{"formula": "ZB gallium arsenide", "case": "interstitial As, global-minimum configuration found for each charge state", "xc": "DFT-r2SCAN", "P_min (q = 0), lowest principal value of the elastic dipole tensor Pij (P > 0 for expansion) [eV]": 6.4, "median of the three elastic dipole tensor eigenvalues for the defect with charge 0 (positive when the crystal tends to expand) [eV]": 13.5, "highest principal component of the elastic dipole tensor, P_max (charge state 0, positive for expansion of the host) [eV]": 16.8}
{"formula": "4H-silicon carbide", "case": "B–P defect pair (B_C–P_Si), global-minimum configuration found for each charge state", "xc": "DFT-r2SCAN", "remark": "not checked against measurements", "lowest of the three principal elastic dipole components, charge +1, Fermi level pinned to the VBM (positive = lattice dilation) [eV]": -1.2, "intermediate principal value of the force dipole tensor (elastic dipole, positive for dilation of the crystal) in the +1 charge state, EF at the valence band top [eV]": 3.9, "largest principal value of the elastic dipole tensor in charge state +1 with the Fermi level at the VBM (positive for lattice expansion) [eV]": 7.5}
{"formula": "bcc tungsten", "case": "Ge-vacancy complex (Ge_W–Va_W), at the energy minimum of the migration path", "xc": "RPBE", "remark": "the same calculation in PBEsol missed its lab check", "minimum principal component of the elastic dipole tensor (positive = expansive) [eV]": -14.0, "median of the three elastic dipole tensor eigenvalues (positive when the crystal tends to expand) [eV]": -10.7, "elastic dipole tensor, max. principal value (> 0 for expansion) [eV]": -10.7}
{"formula": "carbon", "sg": "Fd-3m", "case": "Cl substitutional, global-minimum configuration found for each charge state", "xc": "DFT-r2SCAN", "lowest of the three principal elastic dipole components, charge -1, Fermi level pinned to the VBM (positive = lattice dilation) [eV]": 21.8, "intermediate principal value of the force dipole tensor (elastic dipole, positive for dilation of the crystal) in the -1 charge state, EF at the valence band top [eV]": 22.8, "largest principal value of the elastic dipole tensor in charge state -1 with the Fermi level at the VBM (positive for lattice expansion) [eV]": 62.2}
{"formula": "fcc iridium", "case": "Ag-vacancy complex (Ag_Ir–Va_Ir), at the energy minimum of the migration path", "xc": "DFT-PBEsol", "remark": "this method missed its lab check", "minimum principal component of the elastic dipole tensor (positive = expansive) [eV]": -8.8, "median of the three elastic dipole tensor eigenvalues (positive when the crystal tends to expand) [eV]": -7.0, "elastic dipole tensor, max. principal value (> 0 for expansion) [eV]": -5.9}
{"formula": "diamond cubic silicon", "case": "N interstitial defect, global-minimum configuration found for each charge state", "xc": "DFT-r2SCAN", "lowest of the three principal elastic dipole components, charge +1, Fermi level pinned to the VBM (positive = lattice dilation) [eV]": -8.2, "intermediate principal value of the force dipole tensor (elastic dipole, positive for dilation of the crystal) in the +1 charge state, EF at the valence band top [eV]": 6.0, "largest principal value of the elastic dipole tensor in charge state +1 with the Fermi level at the VBM (positive for lattice expansion) [eV]": 13.6}
{"formula": "θ-alumina", "sg": "C2/m", "case": "Ge–vacancy defect pair (Ge_Al–Va_Al), at the energy minimum of the migration path", "xc": "DFT-PBEsol", "remark": "not checked against measurements", "lowest of the three principal elastic dipole components, charge -2, Fermi level pinned to the VBM (positive = lattice dilation) [eV]": -10.3, "intermediate principal value of the force dipole tensor (elastic dipole, positive for dilation of the crystal) in the -2 charge state, EF at the valence band top [eV]": 7.1, "largest principal value of the elastic dipole tensor in charge state -2 with the Fermi level at the VBM (positive for lattice expansion) [eV]": 8.8}
{"formula": "wurtzite aluminum nitride", "sg": "P63mc", "case": "Sr replacing Al, global-minimum configuration found for each charge state", "xc": "DD-r2SCAN", "remark": "not checked against measurements", "lowest of the three principal elastic dipole components, charge +1, Fermi level pinned to the VBM (positive = lattice dilation) [eV]": 18.9, "intermediate principal value of the force dipole tensor (elastic dipole, positive for dilation of the crystal) in the +1 charge state, EF at the valence band top [eV]": 20.1, "largest principal value of the elastic dipole tensor in charge state +1 with the Fermi level at the VBM (positive for lattice expansion) [eV]": 27.3}
{"formula": "baddeleyite (zirconia)", "case": "Cl–O defect pair (Cl_O–O_i), global-minimum configuration found for each charge state", "xc": "DD-r2SCAN", "remark": "the supercell may bias an open shell's anisotropy; not checked against measurements", "lowest of the three principal elastic dipole components, charge -2, Fermi level pinned to the VBM (positive = lattice dilation) [eV]": 9.3, "intermediate principal value of the force dipole tensor (elastic dipole, positive for dilation of the crystal) in the -2 charge state, EF at the valence band top [eV]": 14.0, "largest principal value of the elastic dipole tensor in charge state -2 with the Fermi level at the VBM (positive for lattice expansion) [eV]": 21.2}
{"formula": "cubic yttrium oxide", "sg": "Ia-3", "case": "O–O defect pair (O_i–O_i), global-minimum configuration found for each charge state", "xc": "DD-r2SCAN", "remark": "not checked against measurements", "P_min (q = 0), lowest principal value of the elastic dipole tensor Pij (P > 0 for expansion) [eV]": 4.9, "median of the three elastic dipole tensor eigenvalues for the defect with charge 0 (positive when the crystal tends to expand) [eV]": 16.5, "highest principal component of the elastic dipole tensor, P_max (charge state 0, positive for expansion of the host) [eV]": 20.3}
{"formula": "anatase titanium dioxide", "case": "F–Mg defect pair (F_O–Mg_Ti), global-minimum configuration found for each charge state", "xc": "DFT-HSE06", "remark": "not checked against measurements", "lowest of the three principal elastic dipole components, charge -1, Fermi level pinned to the VBM (positive = lattice dilation) [eV]": 2.8, "intermediate principal value of the force dipole tensor (elastic dipole, positive for dilation of the crystal) in the -1 charge state, EF at the valence band top [eV]": 7.2, "largest principal value of the elastic dipole tensor in charge state -1 with the Fermi level at the VBM (positive for lattice expansion) [eV]": 10.7}
{"formula": "magnesium oxide", "sg": "Fm-3m", "case": "F–vacancy defect pair (F_O–Va_O), at the energy minimum of the migration path", "xc": "DFT-r2SCAN", "remark": "a rival form or path lies close; a doubtful electronic state; not checked against measurements", "lowest of the three principal elastic dipole components, charge +1, Fermi level pinned to the VBM (positive = lattice dilation) [eV]": 4.2, "intermediate principal value of the force dipole tensor (elastic dipole, positive for dilation of the crystal) in the +1 charge state, EF at the valence band top [eV]": 4.5, "largest principal value of the elastic dipole tensor in charge state +1 with the Fermi level at the VBM (positive for lattice expansion) [eV]": 4.9}
{"formula": "HZO", "sg": "Pc", "case": "He interstitial defect, chemically ordered alloy, most stable configuration on the diffusion path", "xc": "DFT-r2SCAN", "remark": "a rival form or path lies close; not checked against measurements", "P_min (q = 0), lowest principal value of the elastic dipole tensor Pij (P > 0 for expansion) [eV]": 4.2, "median of the three elastic dipole tensor eigenvalues for the defect with charge 0 (positive when the crystal tends to expand) [eV]": 5.8, "highest principal component of the elastic dipole tensor, P_max (charge state 0, positive for expansion of the host) [eV]": 7.6}
{"formula": "rutile germanium dioxide", "case": "vacancy–H defect pair (Va_Ge–H_i), global-minimum configuration found for each charge state", "xc": "DFT-r2SCAN", "remark": "not checked against measurements", "lowest of the three principal elastic dipole components, charge -3, Fermi level pinned to the VBM (positive = lattice dilation) [eV]": 3.8, "intermediate principal value of the force dipole tensor (elastic dipole, positive for dilation of the crystal) in the -3 charge state, EF at the valence band top [eV]": 11.7, "largest principal value of the elastic dipole tensor in charge state -3 with the Fermi level at the VBM (positive for lattice expansion) [eV]": 14.0}
{"formula": "MnP-type nickel monosilicide", "case": "Au replacing Ni", "xc": "RPBE", "remark": "not checked against measurements", "minimum principal component of the elastic dipole tensor (positive = expansive) [eV]": 8.3, "median of the three elastic dipole tensor eigenvalues (positive when the crystal tends to expand) [eV]": 10.7, "elastic dipole tensor, max. principal value (> 0 for expansion) [eV]": 10.8}
{"formula": "α-gallium nitride", "case": "B–O defect pair (B_Ga–O_N), global-minimum configuration found for each charge state", "xc": "DD-r2SCAN", "remark": "not checked against measurements", "lowest of the three principal elastic dipole components, charge +1, Fermi level pinned to the VBM (positive = lattice dilation) [eV]": -18.1, "intermediate principal value of the force dipole tensor (elastic dipole, positive for dilation of the crystal) in the +1 charge state, EF at the valence band top [eV]": -13.8, "largest principal value of the elastic dipole tensor in charge state +1 with the Fermi level at the VBM (positive for lattice expansion) [eV]": -0.6}
{"formula": "cubic indium oxide", "case": "Al replacing In, global-minimum configuration found for each charge state", "xc": "DFT-r2SCAN", "remark": "the supercell may bias an open shell's anisotropy; not checked against measurements", "lowest of the three principal elastic dipole components, charge +1, Fermi level pinned to the VBM (positive = lattice dilation) [eV]": -13.2, "intermediate principal value of the force dipole tensor (elastic dipole, positive for dilation of the crystal) in the +1 charge state, EF at the valence band top [eV]": -9.7, "largest principal value of the elastic dipole tensor in charge state +1 with the Fermi level at the VBM (positive for lattice expansion) [eV]": -9.1}
{"formula": "alpha-germanium", "case": "vacancy–O defect pair (Va_Ge–O_i), global-minimum configuration found for each charge state", "xc": "DFT-r2SCAN", "lowest of the three principal elastic dipole components, charge -2, Fermi level pinned to the VBM (positive = lattice dilation) [eV]": -13.2, "intermediate principal value of the force dipole tensor (elastic dipole, positive for dilation of the crystal) in the -2 charge state, EF at the valence band top [eV]": 0.4, "largest principal value of the elastic dipole tensor in charge state -2 with the Fermi level at the VBM (positive for lattice expansion) [eV]": 2.3}
{"formula": "β-Si3N4", "sg": "P63/m", "case": "B on Si's site, in its lowest form at each charge", "xc": "DD-r2SCAN", "remark": "not checked against measurements", "lowest of the three principal elastic dipole components, charge -1, Fermi level pinned to the VBM (positive = lattice dilation) [eV]": -12.1, "intermediate principal value of the force dipole tensor (elastic dipole, positive for dilation of the crystal) in the -1 charge state, EF at the valence band top [eV]": -11.2, "largest principal value of the elastic dipole tensor in charge state -1 with the Fermi level at the VBM (positive for lattice expansion) [eV]": -11.0}
{"formula": "monoclinic HfO2", "sg": "P21/c", "case": "interstitial Co, in the lowest form on its migration path", "xc": "DFT-PBEsol", "remark": "a rival form or path lies close; the supercell may bias an open shell's anisotropy; not checked against measurements", "lowest of the three principal elastic dipole components, charge +2, Fermi level pinned to the VBM (positive = lattice dilation) [eV]": 0.6, "intermediate principal value of the force dipole tensor (elastic dipole, positive for dilation of the crystal) in the +2 charge state, EF at the valence band top [eV]": 6.2, "largest principal value of the elastic dipole tensor in charge state +2 with the Fermi level at the VBM (positive for lattice expansion) [eV]": 10.7}
{"formula": "quartz (silica)", "sg": "P3221", "case": "As–N defect pair (As_Si–N_O), global-minimum configuration found for each charge state", "xc": "DD-r2SCAN", "remark": "the supercell may bias an open shell's anisotropy; not checked against measurements", "lowest of the three principal elastic dipole components, charge +1, Fermi level pinned to the VBM (positive = lattice dilation) [eV]": -2.4, "intermediate principal value of the force dipole tensor (elastic dipole, positive for dilation of the crystal) in the +1 charge state, EF at the valence band top [eV]": -1.1, "largest principal value of the elastic dipole tensor in charge state +1 with the Fermi level at the VBM (positive for lattice expansion) [eV]": 0.6}
{"formula": "hafnium silicate", "sg": "I41/amd", "case": "F–H defect pair (F_O–H_i), global-minimum configuration found for each charge state", "xc": "DFT-r2SCAN", "remark": "not checked against measurements", "P_min (q = 0), lowest principal value of the elastic dipole tensor Pij (P > 0 for expansion) [eV]": -1.2, "median of the three elastic dipole tensor eigenvalues for the defect with charge 0 (positive when the crystal tends to expand) [eV]": 2.3, "highest principal component of the elastic dipole tensor, P_max (charge state 0, positive for expansion of the host) [eV]": 10.4}
{"formula": "zincblende aluminum arsenide", "sg": "F-43m", "case": "O interstitial defect, at the energy minimum of the migration path", "xc": "DFT-r2SCAN", "remark": "a rival form or path lies close; not checked against measurements", "P_min (q = 0), lowest principal value of the elastic dipole tensor Pij (P > 0 for expansion) [eV]": 2.2, "median of the three elastic dipole tensor eigenvalues for the defect with charge 0 (positive when the crystal tends to expand) [eV]": 2.7, "highest principal component of the elastic dipole tensor, P_max (charge state 0, positive for expansion of the host) [eV]": 13.2}
{"formula": "zincite (zinc oxide)", "case": "Cr interstitial defect, at the energy minimum of the migration path", "xc": "DFT-r2SCAN", "remark": "the supercell may bias an open shell's anisotropy; not checked against measurements", "lowest of the three principal elastic dipole components, charge +3, Fermi level pinned to the VBM (positive = lattice dilation) [eV]": 11.7, "intermediate principal value of the force dipole tensor (elastic dipole, positive for dilation of the crystal) in the +3 charge state, EF at the valence band top [eV]": 18.7, "largest principal value of the elastic dipole tensor in charge state +3 with the Fermi level at the VBM (positive for lattice expansion) [eV]": 18.7}
{"formula": "theta-tantalum nitride", "case": "F–vacancy defect pair (F_N–Va_N), at the energy minimum of the migration path", "xc": "DFT-r2SCAN", "remark": "a rival form or path lies close; a doubtful electronic state; not checked against measurements", "minimum principal component of the elastic dipole tensor (positive = expansive) [eV]": 0.2, "median of the three elastic dipole tensor eigenvalues (positive when the crystal tends to expand) [eV]": 6.4, "elastic dipole tensor, max. principal value (> 0 for expansion) [eV]": 14.5}
{"formula": "rhombohedral LaAlO3", "sg": "R-3c", "case": "vacancy of O, in its lowest form at each charge", "xc": "DFT-r2SCAN", "remark": "rough, as the host's stress is far from linear; not checked against measurements", "lowest of the three principal elastic dipole components, charge +2, Fermi level pinned to the VBM (positive = lattice dilation) [eV]": -0.8, "intermediate principal value of the force dipole tensor (elastic dipole, positive for dilation of the crystal) in the +2 charge state, EF at the valence band top [eV]": -0.1, "largest principal value of the elastic dipole tensor in charge state +2 with the Fermi level at the VBM (positive for lattice expansion) [eV]": 2.0}
{"formula": "fcc copper", "case": "defect pair of a vanadium substitutional and a Cu vacancy, at the energy minimum of the migration path", "xc": "DFT-PBEsol", "remark": "this method missed its lab check", "minimum principal component of the elastic dipole tensor (positive = expansive) [eV]": -1.4, "median of the three elastic dipole tensor eigenvalues (positive when the crystal tends to expand) [eV]": -1.4, "elastic dipole tensor, max. principal value (> 0 for expansion) [eV]": -0.9}
{"formula": "zincblende GeSi", "case": "Cu replacing Si, atomically ordered alloy, global-minimum geometry for each charge state q", "xc": "DD-r2SCAN", "remark": "the spin is unsure; not checked against measurements", "lowest of the three principal elastic dipole components, charge -1, Fermi level pinned to the VBM (positive = lattice dilation) [eV]": -9.3, "intermediate principal value of the force dipole tensor (elastic dipole, positive for dilation of the crystal) in the -1 charge state, EF at the valence band top [eV]": 2.8, "largest principal value of the elastic dipole tensor in charge state -1 with the Fermi level at the VBM (positive for lattice expansion) [eV]": 2.8}
{"formula": "theta-copper dialuminide", "sg": "I4/mcm", "case": "Li replacing Cu", "xc": "DFT-r2SCAN", "remark": "not checked against measurements", "minimum principal component of the elastic dipole tensor (positive = expansive) [eV]": 0.3, "median of the three elastic dipole tensor eigenvalues (positive when the crystal tends to expand) [eV]": 1.6, "elastic dipole tensor, max. principal value (> 0 for expansion) [eV]": 1.6}
{"formula": "IGZO", "sg": "P2/m", "case": "H–O defect pair (H_i–O_i), cations ordered, energetically most favourable configuration at each charge", "xc": "DFT-r2SCAN", "remark": "not checked against measurements", "lowest of the three principal elastic dipole components, charge -1, Fermi level pinned to the VBM (positive = lattice dilation) [eV]": 8.6, "intermediate principal value of the force dipole tensor (elastic dipole, positive for dilation of the crystal) in the -1 charge state, EF at the valence band top [eV]": 16.9, "largest principal value of the elastic dipole tensor in charge state -1 with the Fermi level at the VBM (positive for lattice expansion) [eV]": 19.2}
{"formula": "A-lanthanum oxide", "case": "Al–vacancy defect pair (Al_La–Va_O), global-minimum configuration found for each charge state", "xc": "DD-r2SCAN", "remark": "the supercell may bias an open shell's anisotropy; not checked against measurements", "lowest of the three principal elastic dipole components, charge +1, Fermi level pinned to the VBM (positive = lattice dilation) [eV]": -11.7, "intermediate principal value of the force dipole tensor (elastic dipole, positive for dilation of the crystal) in the +1 charge state, EF at the valence band top [eV]": -7.8, "largest principal value of the elastic dipole tensor in charge state +1 with the Fermi level at the VBM (positive for lattice expansion) [eV]": 2.4}
{"formula": "tetragonal rutile tin dioxide", "case": "Cu replacing Sn, global-minimum configuration found for each charge state", "xc": "DD-r2SCAN", "remark": "the supercell may bias an open shell's anisotropy; not checked against measurements", "lowest of the three principal elastic dipole components, charge -1, Fermi level pinned to the VBM (positive = lattice dilation) [eV]": -9.4, "intermediate principal value of the force dipole tensor (elastic dipole, positive for dilation of the crystal) in the -1 charge state, EF at the valence band top [eV]": -6.5, "largest principal value of the elastic dipole tensor in charge state -1 with the Fermi level at the VBM (positive for lattice expansion) [eV]": -5.7}